First-principles data

F_O in a-InGaZnO4 (cooling rate 3 K/ps), original local environment of the O site: 1 Ga at 1.90 Å, 2 Zn at 1.92 and 2.01 Å, 1 In at 2.30 Å
functional: HSE06 (relaxed in HSE06)
remark: a learned potential made the glass; not checked against measurements; one site in one model
reaction energy of filling the O vacancy (negative if favourable) (from ½F2, charge 0 when empty and +1 when filled, Fermi level at the conduction band minimum): -4.08 eV
reaction energy of filling the O vacancy (negative if favourable) (from ½F2, charge +2 when empty and +1 when filled, Fermi level at the conduction band minimum): -3.95 eV

gas-phase reaction SnH3(NHMe) → SnH3 + NHMe
functional: PBE0-D3(BJ)
Sn-N distance to the leaving ligand in the reactant: 2.030 Å
total Wiberg-Mayer bond order to the leaving ligand: 0.85
relaxed force constant of the bond that breaks: 264 N/m
Bader charge on the leaving ligand in the reactant: -0.53 e
electronic dissociation energy to unrelaxed fragments: 282 kJ/mol

the gas-phase dissociative ionization e⁻ + AlMe2(NH2) → AlMe(NH2)⁺ + CH3 + 2 e⁻
functional: r2SCAN-D4//ωB97X-D3(BJ)
remark: not checked against measurements
thermochemical threshold energy at 0 K: 9.82 eV

Cd-doped polar orthorhombic ZrO2 (Pca2₁) with Cd on 6.25% of cation sites and charge-compensating vacancies on 3.12% of O sites, zero stress, single Zr30Cd2O62 SQS, homogeneous polarization switching via Pbcm, O ions crossing the cation planes
functional: PBEsol
remark: the same calculation in r2SCAN+rVV10 missed its lab check; real films switch at far lower fields
intrinsic coercive field from the path's steepest slope (forward): 15.7 MV/cm
intrinsic coercive field from the path's steepest slope (backward): 15.7 MV/cm

clean (110) surface of RuAl, surface Ru atom (bonded to 6 Al and 4 Ru, and to O and Mo of the adsorbate; level with the adsorbate-free surface's top heavy atom) beside intact adsorbed MoO2Cl2, adsorption density 1.00 nm⁻²
functional: r2SCAN+rVV10
remark: partly dissociated, with a bond stretched by over 18%; at best metastable, as a reacted form is lower
shortest bond length Ru-Al: 2.58 Å
longest bond length Ru-Al: 2.67 Å
shortest bond length Ru-Ru: 2.89 Å
longest bond length Ru-Ru: 2.98 Å
bond length Ru-O (to the adsorbate): 2.10 Å
bond length Ru-Mo (to the adsorbate): 2.50 Å

dimer-reconstructed (100) face of Si0.5Ge0.5 with OH bound to each dimer's silicon atom and H to its germanium partner, alternating sides along the row, etch step (*Ge)2(*GeH)Si(OH) + HF(g) → (*Ge)2(*GeH)SiF + H2O(g) (HF replacing OH), fourfold-coordinated Si, initially 1.66 Å from O and 2.39/2.39/2.46 Å from its Ge neighbors, 1.66 Å bond dissociates, 1.22 nm² simulation cell
functional: RPBE//r2SCAN+rVV10
remark: not checked against measurements; one random arrangement of the alloy
adsorption energy before reaction (negative if bound): -0.31 eV
reaction energy (from the separated reactants to the separated products): -0.46 eV
reaction energy (from the separated reactants to the adsorbed products, before desorption): -0.47 eV
desorption energy of the gaseous product: 0.01 eV

clean (10-10) facet of wurtzite-structure ZnO, reaction Zn* + SnCl4(g) → [1 Sn in Zn's place, with 2 Cl adsorbed]* + ZnCl2(g) at a top Zn atom (originally bonded to 3 O), surface unit cell of 1.34 nm²
functional: r2SCAN+rVV10
remark: not checked against measurements
reaction energy of the conversion: -1.67 eV

C2H2 on the (111) surface of rhodium precovered with 3.0 CHC species per nm², 1.01 nm² surface supercell
functional: optB88-vdW//rev-vdW-DF2
remark: the same calculation in rev-vdW-DF2 missed its lab check on clean surfaces
adsorption energy (negative if bound): -2.54 eV
change in adsorption energy from the clean surface (positive if weaker): 0.18 eV

silver (Ag) (Fm-3m, No. 225), hop of a single Ga impurity into an adjacent Ag vacancy, d = 2.9 Å, Δ(x, y, z) = (0, 0.5, 0.5) in fractional coordinates
functional: PBEsol + a wind-force scattering model
remark: the same calculation in r2SCAN missed its lab check
electron-wind coefficient K, the wind's effective charge times the resistivity (negative if pushed along the electron flow) (current along the jump): -300 μΩ cm

Ru2Al3 (I4/mmm, No. 139), random substitution of ruthenium by aluminum, 30% of Ru sites, equivalent to 12.0 per 100 total lattice sites
functional: PBEsol
shortest distance from Ru to the nearest Ru: 2.99 Å
shortest distance from Ru to the nearest Al: 2.45 Å
shortest distance from Al to the nearest Al: 2.52 Å

α-Al2O3 (R-3c), C on O's site, charge +1, spin 1/2, about C1 symmetry, nucleus: Al with 5 O at 1.87 to 2.02 Å and 1 C at 1.94 Å, 1.94 Å from the atom with the most spin
functional: PBEsol on HSE06 geometries
remark: this charge is never the stable one; the isotropic part lacks core polarization
isotropic ²⁷Al hyperfine coupling a: -31.3 MHz
axial ²⁷Al hyperfine coupling b (A∥ = a + 2b): 0.46 MHz

gas-phase protolysis CoCp2 + HCOOH → Co(HCOO)Cp + CpH
functional: ωB97X-D3(BJ)
activation entropy at 298 K and 1 bar (from separated reactants, quartet path): -132.3 J/(mol K)
zero-point contribution to the activation enthalpy (from separated reactants, quartet path): -12.5 kJ/mol

electron-induced loss of a singly charged chlorine cation from gas-phase WCl3(OH) leaving neutral WCl2(OH) and 2 free electrons
functional: PBE0-D3(BJ)//ωB97X-D3(BJ)
remark: not checked against measurements
thermochemical threshold energy at 0 K: 16.74 eV

β-phase Ga2O3 (C2/m) at a doping level of 1.6×10²¹ cm⁻³ (Nb substituting for 4.17% of the Ga atoms), neutral dopant in a periodic supercell, site coordinated by 6 O, undoped r2SCAN lattice parameters, Cs site symmetry, without SOC
functional: r2SCAN
remark: not checked against measurements; dopant states pin the Fermi level, so the carrier count is an estimate
mean energy of the fourth-lowest majority-spin Nb d level in the conduction band (above the valence band edge): 4.51 eV
bottom of the fourth-lowest majority-spin Nb d level in the conduction band (above the valence band edge): 4.44 eV
top of the fourth-lowest majority-spin Nb d level in the conduction band (above the valence band edge): 4.69 eV
filling of the fourth-lowest majority-spin Nb d level in the conduction band: 0.0 %
share on Nb of the fourth-lowest majority-spin Nb d level in the conduction band: 75 %

a-In–Ga–Zn–O with cation ratio In:Ga:Zn = 3:1:2, In atom (neighbours O at 2.13, 2.13, 2.17, 2.21 and 2.23 Å; H at 1.87 Å; nearest metal Ga at 3.12 Å; 1.87 Å from the defect) at interstitial H (charge 0; as H on metal; nearest metals Zn at 1.7 Å, In at 1.9 Å, In at 2.8 Å, Zn at 2.9 Å and Zn at 3.0 Å)
functional: r2SCAN
remark: a learned potential made the glass; the structure isn't a minimum in HSE06; this form is never the stable one in HSE06
net s spin on the atom (in its PAW sphere): -0.001 electrons
net p spin on the atom (in its PAW sphere): 0.009 electrons
net d spin on the atom (in its PAW sphere): 0.017 electrons

NH2/NH-terminated amorphous Si3N4 (4.3 NH2/nm², 4.3 NH/nm²), reaction Ru(dmbd)(CO)3 → Ru(dmbd)(CO)2* + CO (Ru(dmbd)(CO)3 = tricarbonyl(2,3-dimethylbutadiene)ruthenium) at a full inhibitor layer of acetylacetone (enol) (bound by Hacac + NH2* → C5H7O2* + NH3; 3.4 per nm²), less one molecule per cell,, surface cell area 1.16 nm², p = 10 Pa
functional: transition-state theory on optB88-vdW//r2SCAN+rVV10
remark: not checked against measurements; a higher saddle may lie on the way; a spectator ligand has slipped on or left its metal; from a constrained structure, not a true saddle; its edge-sharing tetrahedra may be unusually reactive; one patch of a glass that a learned potential made; the constraint may raise the top; the slab has a lower form; the true top may be higher; with estimated vibrations
log10 of the net rate per site in s⁻¹, ignoring competing reactions (150 °C): -33.1
log10 of the net rate per site in s⁻¹, ignoring competing reactions (250 °C): -26.9
log10 of the net rate per site in s⁻¹, ignoring competing reactions (350 °C): -22.6